1. β-Ga2O3 (C2/m) with Ta on 4.17% of the Ga sites (1.6×10²¹ cm⁻³), periodic array of neutral dopants, site beside 6 O, at the undoped r2SCAN lattice, no spin-orbit coupling: DFT (r2SCAN) (remark: not checked against measurements) share of the conduction band edge on Ta 4.9 %, spin splitting of the conduction band edge (minority minus majority) 0.055 eV